First-principles data

crystal  symmetry  functional  remark  result  experiment
C16H12Br2N4O2  No. 2  r2SCAN+rVV10  -  mean Bader basin volume (C) 10.1 Å³; mean Bader basin volume (H) 5.4 Å³; mean Bader basin volume (O) 16.8 Å³; mean Bader basin volume (N) 14.7 Å³; mean Bader basin volume (Br) 34.4 Å³  -
Rb3Cd2O4 (rubidium cadmium oxide)  No. 12  r²SCAN  -  formation energy -1.13 eV/atom  -
Ag2CuBrCl2  Cmc21  r2SCAN+rVV10  -  energy above hull 40 meV/atom; cohesive energy 2.97 eV/atom; density 5.27 g/cm³  -
K2O8P2U  No. 147  r2SCAN+U  -  electrons per atom (filled shells, K 3p) 6.0; band centre from the valence band top (filled shells, K 3p) -12.99 eV; electrons per atom (filled shells, U 6d) 1.4; band centre from the valence band top (filled shells, U 6d) -5.47 eV; electrons per atom (filled shells, U 5f) 2.7; band centre from the valence band top (filled shells, U 5f) -0.85 eV  -
LiMnPO4  Cmcm  r2SCAN+U shifted to the HSE06 gap  -  refractive index at 589 nm (along a) 1.71; refractive index at 589 nm (along b) 1.72; refractive index at 589 nm (along c) 1.70  LiMnPO4 (lithiophilite, olivine type, Pnma): refractive index = 1.673 (at 589 nm, middle principal value, natural mineral), refractive index = 1.669 (at 589 nm, least principal value, natural mineral)
BeGa2I4 (beryllium gallium iodide)  No. 8  r2SCAN + spin-orbit coupling  -  valence spin splitting 41 meV; valence spin splitting coefficient α 0.62 eV Å; conduction spin splitting 5 meV  -
Ba2UO3N  Immm  r²SCAN  -  formation energy -2.85 eV/atom  -
Ca2Pd3Sb2 (calcium palladium antimonide)  No. 12  r²SCAN  metallic, and in good metals electrons carry most of the heat  bulk over shear modulus 3.31; longitudinal sound speed 3.93 km/s; transverse sound speed 1.82 km/s; mean sound speed 2.05 km/s; Debye temperature 219 K; minimum lattice thermal conductivity 0.54 W/(m K)  -